Compound, Space group, Method, Remark, Heat of formation [eV per atom]
hexagonal BaCu2Si, "P6_3/mmc, #194", TM, doubtful: it includes the strain energy of another functional's geometry, -0.26